DFT results

Pt2CuAl (space group I4/mmm), (112) surface, slab: large / DFT (r2SCAN) / adsorption energy of F by r2SCAN -0.96 eV
ThMgAsN (space group R-3m) / DFT (r2SCAN) / net moment 0.0 μB/atom
Na2GeS3 (space group P2_1/c) / r2SCAN+rVV10 / energy of formation -1.0 eV/atom
Zr2GaN (space group P6_3/mmc) / DFT (r2SCAN) / volume 16 Å³/atom
CsTa5W2Si14N28 (space group Pm) / DFT (r2SCAN) / shear modulus 44 GPa / Young's modulus 111 GPa
Mg6Cu16Si7-type Hf6Ni16Ge7 / DFT (r2SCAN) / shear modulus 96 GPa / Young's modulus 248 GPa
NbGa2Al (space group I4/mmm) / DFT (r2SCAN) / energy of formation -0.4 eV/atom
InRhO3 perovskite / hybrid DFT (HSE06) / theoretical least direct gap 2.19 eV / theoretical band gap with spin-orbit coupling 2.17 eV
La3SmFe2Ga2O12 (space group R32) / DFT (r2SCAN) (remark: 4f moments left out) / largest atomic moment 3.83 μB / magnetisation 0.00 T / lead of parallel spins over the best other order -177 meV per magnetic atom
Li2CdGeO4 (space group I-42m) / hybrid DFT (HSE06) / theoretical band gap 4.0 eV
Ru9Pt8Cu6Au4 (space group Cm) / DFT (r2SCAN) / shear modulus 70 GPa / Young's modulus 192 GPa
Nb5Re3(310) slab (space group Im-3m) / DFT (r2SCAN) / surface energy 3.3 J/m2
CaAl3(100) slab (space group Cmcm) / DFT (r2SCAN) / surface energy 0.8 J/m2
Sn2Te5 (space group C2/m) / r2SCAN+rVV10 / density 5.93 g/cm³ / energy above competing phases 74 meV/atom / cohesive energy 2.87 eV/atom
Pr3ErO6 (space group R-3) / hybrid DFT (HSE06) (remark: 4f levels left out) / theoretical band gap 5.4 eV
Ca2Al2O5 (space group Ima2) / DFT (r2SCAN) / energy of formation -3.3 eV/atom; vs expt.: Ca2Al2O5 (phase not stated): formation enthalpy = -704 kcal/mol, or -3.39 eV/atom (298 K)